Simulation summary

Calculations on Bi substituting for Sb in RbKNaSb (space group F-43m) (1 in 8) with PET-OMat-S (machine-learned potential) yield a substitution energy of 0.19 eV.
With DFT-LDA, we obtain for tetragonal Ag<sub>8</sub>As (space group I4/mmm, #139) a density of states within about 0.2 eV of the Fermi level of 0.286 states/eV per atom.
With HSE, we obtain for hexagonal Ti<sub>35</sub>Sn (space group P6/mmm, #191) a density of states within about 0.4 eV of the Fermi level of 0.625 states/eV per atom.
Calculations on WReS3Se (space group Cm) with r2SCAN+D3(BJ) yield a calculated band gap of 0.00 eV.
With GGA-PBEsol, we obtain for Rb2PdH4 (space group I4/mmm) an elastic constant C33 of 29.42 GPa, an elastic constant C44 of 6.47 GPa, a Poisson's ratio (Hill average) of 0.297, a longitudinal speed of sound in a polycrystal of 2.674 km/s, a transverse speed of sound in a polycrystal of 1.436 km/s and an elastic Debye temperature of 173.9 K.
With r2SCAN+D3(BJ), we obtain for cubic LiScPdSn (space group F-43m, #216) a volume of 16.8 Å³ per atom.
With DFT-LDA, we obtain for tetragonal Ta<sub>4</sub>N<sub>5</sub> (space group I4/m, #87) a density of states within about 0.4 eV of the Fermi level of 0.200 states/eV per atom.
Calculations on an isolated sheet of orthorhombic ScSeCl (space group Pmmn, #59) (1-layer-thick film) with HSE06+D3 yield a mean distance to the nearest neighbour of 2.567 Å, a height between the outermost atoms of 5.509 Å, a lattice constant a of 3.746 Å and a lattice constant b of 5.353 Å.
With r²SCAN, we obtain for tetragonal Ag<sub>4</sub>TiSe<sub>4</sub> (space group I-42m, #121) a calculated widest gap near the Fermi level of 1.336 eV and a calculated gap between filled and empty levels of 1.336 eV.
Calculations on orthorhombic ordered Sr<sub>0.5</sub>Ca<sub>0.5</sub>Ir<sub>2</sub>In<sub>2</sub> (space group Cmmm, #65) with GGA-PBEsol yield a mean distance from Ca to its 16 nearest neighbours of 3.442 Å.
Calculations on a cubic YPo(001) slab (space group Fm-3m, #225) (thickness t = 6.2 Å) with r2SCAN+rVV10 yield a density of states within about 0.2 eV of the Fermi level of 0.633 states/eV per atom.
With GGA-PBEsol, we obtain for GaAl3AsP2Bi (space group Cm) a volume of 23.5 Å³ per atom.